Calculated properties

Formula  Symmetry  Theory  Result
Na3CePa2Se6  C2/m  r2SCAN+rVV10  mean atoms-in-molecules (AIM) basin volume for Na 9.5 Å³; mean atoms-in-molecules (AIM) basin volume for Ce 21.5 Å³; mean atoms-in-molecules (AIM) basin volume for Pa 22.8 Å³; mean atoms-in-molecules (AIM) basin volume for Se 36.6 Å³
lithium trihydrogen selenite (Li(H2SeO3)(HSeO3))  Pc  r2SCAN meta-GGA  mean atoms-in-molecules (AIM) basin volume for Li 3.1 Å³; mean atoms-in-molecules (AIM) basin volume for H 1.4 Å³; mean atoms-in-molecules (AIM) basin volume for Se 14.6 Å³; mean atoms-in-molecules (AIM) basin volume for O 15.5 Å³
CrScNa2S4  P2/m  r2SCAN meta-GGA  mean atoms-in-molecules (AIM) basin volume for Na 8.9 Å³; mean atoms-in-molecules (AIM) basin volume for Sc 9.8 Å³; mean atoms-in-molecules (AIM) basin volume for Cr 10.1 Å³; mean atoms-in-molecules (AIM) basin volume for S 28.5 Å³
TcAg2TlCl8  P-1  r2SCAN+rVV10  mean atoms-in-molecules (AIM) basin volume for Tl 24.1 Å³; mean atoms-in-molecules (AIM) basin volume for Ag 20.3 Å³; mean atoms-in-molecules (AIM) basin volume for Tc 12.3 Å³; mean atoms-in-molecules (AIM) basin volume for Cl 26.6 Å³
MnZr2Mg  P4/mmm  r2SCAN meta-GGA  mean atoms-in-molecules (AIM) basin volume for Mg 10.1 Å³; mean atoms-in-molecules (AIM) basin volume for Zr 26.7 Å³; mean atoms-in-molecules (AIM) basin volume for Mn 20.2 Å³
UO2I  Cmcm  r2SCAN+rVV10  mean atoms-in-molecules (AIM) basin volume for U 16.4 Å³; mean atoms-in-molecules (AIM) basin volume for O 14.7 Å³; mean atoms-in-molecules (AIM) basin volume for I 46.1 Å³
CoCu2F6  C2/m  r2SCAN+U  mean atoms-in-molecules (AIM) basin volume for Cu 9.2 Å³; mean atoms-in-molecules (AIM) basin volume for Co 10.1 Å³; mean atoms-in-molecules (AIM) basin volume for F 13.3 Å³
LiNbO3  Pnma  r2SCAN meta-GGA  mean atoms-in-molecules (AIM) basin volume for Li 3.3 Å³; mean atoms-in-molecules (AIM) basin volume for Nb 8.8 Å³; mean atoms-in-molecules (AIM) basin volume for O 13.5 Å³
Cu5Sn2Te7  C2  r2SCAN+rVV10  mean atoms-in-molecules (AIM) basin volume for Cu 16.7 Å³; mean atoms-in-molecules (AIM) basin volume for Sn 26.3 Å³; mean atoms-in-molecules (AIM) basin volume for Te 35.7 Å³
IrRhMg6  Pmm2  r2SCAN meta-GGA  mean atoms-in-molecules (AIM) basin volume for Mg 6.6 Å³; mean atoms-in-molecules (AIM) basin volume for Rh 47.5 Å³; mean atoms-in-molecules (AIM) basin volume for Ir 50.6 Å³
Na4Be2SnSi6O18·2H2O  C2/c  r2SCAN meta-GGA  mean atoms-in-molecules (AIM) basin volume for Na 8.9 Å³; mean atoms-in-molecules (AIM) basin volume for Be 1.3 Å³; mean atoms-in-molecules (AIM) basin volume for Sn 9.6 Å³; mean atoms-in-molecules (AIM) basin volume for H 1.8 Å³; mean atoms-in-molecules (AIM) basin volume for Si 2.8 Å³; mean atoms-in-molecules (AIM) basin volume for O 16.8 Å³
Al2Cu2TeS3  C2  r2SCAN meta-GGA  mean atoms-in-molecules (AIM) basin volume for Cu 14.6 Å³; mean atoms-in-molecules (AIM) basin volume for Al 5.9 Å³; mean atoms-in-molecules (AIM) basin volume for Te 38.0 Å³; mean atoms-in-molecules (AIM) basin volume for S 28.0 Å³
ScYGe  P-62m  r2SCAN meta-GGA  mean atoms-in-molecules (AIM) basin volume for Y 18.5 Å³; mean atoms-in-molecules (AIM) basin volume for Sc 14.7 Å³; mean atoms-in-molecules (AIM) basin volume for Ge 36.1 Å³
Sc2TeSe  P-6m2  r2SCAN meta-GGA  mean atoms-in-molecules (AIM) basin volume for Sc 12.2 Å³; mean atoms-in-molecules (AIM) basin volume for Te 36.8 Å³; mean atoms-in-molecules (AIM) basin volume for Se 31.2 Å³
CdHF3  P2_1/c  r2SCAN meta-GGA  mean atoms-in-molecules (AIM) basin volume for Cd 13.6 Å³; mean atoms-in-molecules (AIM) basin volume for H 0.8 Å³; mean atoms-in-molecules (AIM) basin volume for F 13.3 Å³
SnHfNiS3  Cmcm  r2SCAN+rVV10  mean atoms-in-molecules (AIM) basin volume for Ni 11.5 Å³; mean atoms-in-molecules (AIM) basin volume for Hf 12.0 Å³; mean atoms-in-molecules (AIM) basin volume for Sn 23.4 Å³; mean atoms-in-molecules (AIM) basin volume for S 23.3 Å³
In2Pd3La  Pnma  r2SCAN meta-GGA  mean atoms-in-molecules (AIM) basin volume for La 21.1 Å³; mean atoms-in-molecules (AIM) basin volume for Pd 20.6 Å³; mean atoms-in-molecules (AIM) basin volume for In 19.1 Å³
argyrodite Li6O5PBr  -  r2SCAN meta-GGA  mean atoms-in-molecules (AIM) basin volume for Li 3.2 Å³; mean atoms-in-molecules (AIM) basin volume for P 2.7 Å³; mean atoms-in-molecules (AIM) basin volume for O 16.9 Å³; mean atoms-in-molecules (AIM) basin volume for Br 35.2 Å³
Ir8ScLa3  R3m  r2SCAN meta-GGA  mean atoms-in-molecules (AIM) basin volume for La 18.5 Å³; mean atoms-in-molecules (AIM) basin volume for Sc 11.2 Å³; mean atoms-in-molecules (AIM) basin volume for Ir 19.4 Å³
SnRb8O6  P6_3cm  r2SCAN+rVV10  mean atoms-in-molecules (AIM) basin volume for Rb 26.9 Å³; mean atoms-in-molecules (AIM) basin volume for Sn 15.4 Å³; mean atoms-in-molecules (AIM) basin volume for O 20.8 Å³
Sr2NiSe2O6Cl2  P2_1/c  r2SCAN+U  mean atoms-in-molecules (AIM) basin volume for Sr 17.3 Å³; mean atoms-in-molecules (AIM) basin volume for Ni 9.4 Å³; mean atoms-in-molecules (AIM) basin volume for Se 14.8 Å³; mean atoms-in-molecules (AIM) basin volume for Cl 26.9 Å³; mean atoms-in-molecules (AIM) basin volume for O 13.9 Å³
ordered Ag3In0.2Ga0.8  P4/mmm  r2SCAN meta-GGA  mean atoms-in-molecules (AIM) basin volume for Ag 17.6 Å³; mean atoms-in-molecules (AIM) basin volume for In 18.2 Å³; mean atoms-in-molecules (AIM) basin volume for Ga 15.7 Å³
AlDy2  Pnma  r2SCAN meta-GGA  mean atoms-in-molecules (AIM) basin volume for Dy 21.8 Å³; mean atoms-in-molecules (AIM) basin volume for Al 34.7 Å³
Cu2Si  Cmmm  r2SCAN meta-GGA  mean atoms-in-molecules (AIM) basin volume for Cu 11.1 Å³; mean atoms-in-molecules (AIM) basin volume for Si 13.5 Å³
Sn2AuMgBa  I-4m2  r2SCAN meta-GGA  mean atoms-in-molecules (AIM) basin volume for Ba 28.3 Å³; mean atoms-in-molecules (AIM) basin volume for Mg 7.8 Å³; mean atoms-in-molecules (AIM) basin volume for Au 31.0 Å³; mean atoms-in-molecules (AIM) basin volume for Sn 35.1 Å³
TaRhPd  I4mm  r2SCAN meta-GGA  mean atoms-in-molecules (AIM) basin volume for Ta 12.8 Å³; mean atoms-in-molecules (AIM) basin volume for Rh 17.0 Å³; mean atoms-in-molecules (AIM) basin volume for Pd 16.8 Å³
Rh5CrV2  Pbam  r2SCAN meta-GGA  mean atoms-in-molecules (AIM) basin volume for V 9.4 Å³; mean atoms-in-molecules (AIM) basin volume for Cr 10.3 Å³; mean atoms-in-molecules (AIM) basin volume for Rh 15.8 Å³
Ba3Si6O9N4  P3  r2SCAN meta-GGA  mean atoms-in-molecules (AIM) basin volume for Ba 24.9 Å³; mean atoms-in-molecules (AIM) basin volume for Si 3.0 Å³; mean atoms-in-molecules (AIM) basin volume for O 16.8 Å³; mean atoms-in-molecules (AIM) basin volume for N 16.4 Å³
Hg3RbBr7  C2/m  r2SCAN+rVV10  mean atoms-in-molecules (AIM) basin volume for Rb 29.9 Å³; mean atoms-in-molecules (AIM) basin volume for Hg 24.0 Å³; mean atoms-in-molecules (AIM) basin volume for Br 35.3 Å³
Ca2Sr  P-3m1  r2SCAN meta-GGA  mean atoms-in-molecules (AIM) basin volume for Sr 40.3 Å³; mean atoms-in-molecules (AIM) basin volume for Ca 50.9 Å³
GdRbTeSe  R3m  r2SCAN+rVV10  mean atoms-in-molecules (AIM) basin volume for Rb 29.0 Å³; mean atoms-in-molecules (AIM) basin volume for Gd 18.5 Å³; mean atoms-in-molecules (AIM) basin volume for Te 47.8 Å³; mean atoms-in-molecules (AIM) basin volume for Se 40.5 Å³
Ni6NbHf  P-6m2  r2SCAN meta-GGA  mean atoms-in-molecules (AIM) basin volume for Hf 11.8 Å³; mean atoms-in-molecules (AIM) basin volume for Nb 12.6 Å³; mean atoms-in-molecules (AIM) basin volume for Ni 12.3 Å³